Calculated properties

Formula  Case  Functional  Remark  Result
isolated slab with 12 metal-atom layers built from bulk P21/c HfO2 in the (100) orientation  bare  r2SCAN+rVV10  not checked against measurements  surface stress along the cell's 5.18 Å edge (positive if tensile) 0.79 N/m; surface stress perpendicular to the cell's 5.18 Å edge (positive if tensile) -0.29 N/m; magnitude of the shear surface stress along the cell's 5.18 Å edge 0.00 N/m
amorphous InGaZnO4 quenched at 3 K/ps  O atom (bonded to 2 In and 2 Zn; 2.98 Å from the defect) at an O vacancy holding two H (charge 0; as two H on metals; the missing O was bonded to 2 In, 1 Ga and 1 Zn; nearest metals Ga at 1.7 Å, Zn at 2.0 Å, In at 2.2 Å, In at 2.6 Å and Zn at 3.3 Å)  DFT (r2SCAN)  such values missed their lab check; a learned potential made the glass  quadrupole coupling C_Q of ¹⁷O -1.74 MHz; field-gradient asymmetry η 0.74